First-principles data

[PBEsol + Landauer transport] O solute at the bcc Mo Σ13 (431)[-111] STGB, interstitial impurity, 3.95 impurity atoms per nm² (remark: the same calculation in r2SCAN missed its lab check on pure metals' clean boundaries; may not be converged): segregation-induced change in GB specific resistance = 0.118 fΩ m², specific resistance = 0.889 fΩ m², mean electron reflection probability = 52.1 %, G/A (Landauer) = 0.5864 ×10¹⁵ S/m²